one oxygen atom introduced into the amorphous Ta50N32O18 structure (in one cell, at the highest saddle of the easiest endless path, with nearby atoms Ta 1.99, Ta 2.02, Ta 2.08 Å away) was studied in r²SCAN (remark: a learned potential made the glass), where its imaginary vibrational frequency of O in the fixed host (lowest of three modes) equals 186 cm⁻¹, its vibrational frequency of O in the fixed host (middle of three modes) equals 527 cm⁻¹ and its vibrational frequency of O in the fixed host (highest of three modes) equals 742 cm⁻¹. Within r²SCAN, an extra O atom in amorphous WSi2 (in one cell, at the highest saddle of the easiest endless path, with nearby atoms Si 1.76, Si 1.92, W 2.42, W 2.47, W 2.66 Å away) (remark: a learned potential made the glass) is found to have an imaginary vibrational frequency of O in the fixed host (lowest of three modes) of 295 cm⁻¹, a vibrational frequency of O in the fixed host (middle of three modes) of 278 cm⁻¹ and a vibrational frequency of O in the fixed host (highest of three modes) of 445 cm⁻¹. Within r²SCAN, an extra O atom in amorphous Ru72B28 (in one cell, at the highest saddle of the easiest endless path, with nearby atoms Ru 1.94, Ru 1.95, Ru 2.00, Ru 2.46 Å away) (remark: a learned potential made the glass) is found to have an imaginary vibrational frequency of O in the fixed host (lowest of three modes) of 223 cm⁻¹, a vibrational frequency of O in the fixed host (middle of three modes) of 562 cm⁻¹ and a vibrational frequency of O in the fixed host (highest of three modes) of 608 cm⁻¹. Within r²SCAN, an extra O atom in amorphous Mo2C (in one cell, at the highest saddle of the easiest endless path, with nearby atoms Mo 1.94, Mo 1.94, Mo 2.01 Å away) (remark: a learned potential made the glass) is found to have an imaginary vibrational frequency of O in the fixed host (lowest of three modes) of 212 cm⁻¹, a vibrational frequency of O in the fixed host (middle of three modes) of 577 cm⁻¹ and a vibrational frequency of O in the fixed host (highest of three modes) of 741 cm⁻¹. one oxygen atom introduced into the amorphous Ti37Al27C36 structure (in one cell, at the highest saddle of the easiest endless path, with nearby atoms Al 1.77, Al 1.78, Ti 2.12 Å away) was studied in r²SCAN (remark: a learned potential made the glass), where its imaginary vibrational frequency of O in the fixed host (lowest of three modes) equals 231 cm⁻¹, its vibrational frequency of O in the fixed host (middle of three modes) equals 323 cm⁻¹ and its vibrational frequency of O in the fixed host (highest of three modes) equals 719 cm⁻¹. an extra O atom in amorphous Ru37Ta37N26 (in one cell, at the highest saddle of the easiest endless path, with nearby atoms Ru 2.01, Ta 2.01, Ta 2.02 Å away) was studied in r²SCAN (remark: a learned potential made the glass), where its imaginary vibrational frequency of O in the fixed host (lowest of three modes) equals 165 cm⁻¹, its vibrational frequency of O in the fixed host (middle of three modes) equals 447 cm⁻¹ and its vibrational frequency of O in the fixed host (highest of three modes) equals 573 cm⁻¹. an extra O atom in amorphous Ta75Si25 (in one cell, at the highest saddle of the easiest endless path, with nearby atoms Ta 1.95, Ta 2.00, Ta 2.07 Å away) was studied in r²SCAN (remark: a learned potential made the glass), where its imaginary vibrational frequency of O in the fixed host (lowest of three modes) equals 39 cm⁻¹, its vibrational frequency of O in the fixed host (middle of three modes) equals 437 cm⁻¹ and its vibrational frequency of O in the fixed host (highest of three modes) equals 636 cm⁻¹.